Simulation summary

Within r²SCAN+rVV10, the point defect Rh_W in tungstenite (tungsten disulphide) (P63/mmc, hexagonal) is found to have a closest rhodium–sulfur distance, charge state -1 of 2.29 Å, a displacement of Rh from the lattice site in charge state -1 of 0.54 Å, a closest rhodium–sulfur distance, charge state -2 of 2.29 Å and a displacement of Rh from the lattice site in charge state -2 of 0.61 Å.